Simulation summary

HP1-SiS2 (P21/c) was studied in HSE06+D3, where its electron effective mass equals 0.64 m₀.